Calculated properties

Calculations on Nb8 Ta1 W3 (space group C2/m, #12) with PBEsol yield a N(E) within ~0.4 eV of E_F of 1.057 states/eV per atom, a shear modulus (VRH average) of 46.00 GPa, a Young's modulus (Voigt–Reuss–Hill average) of 128.7 GPa, a maximum phonon frequency at Γ (simulation cell) of 233.4 cm⁻¹, an E_mix (ref. Nb2W and Nb2Ta, both I4/mmm) of 4.220 meV/atom and a ν (Hill average) of 0.399.
Calculations on L10 MnPd (space group P4/mmm) (+1% uniaxial strain along [001]) with r2SCAN yield a N(E) within ~0.4 eV of E_F of 0.327 states/eV per atom, a maximum phonon frequency at Γ (simulation cell) of 210.8 cm⁻¹, a maximum site-projected spin moment of 4.245 Bohr magnetons, an energy relative to the unstrained structure of 0.390 meV/atom and a uniaxial normal stress (compression negative) of 0.776 GPa. In the lab, unstrained MnPd (CuAuI type, P4/mmm) shows an ordered moment of 4.4 μB (for Mn, 298 K, neutron diffraction).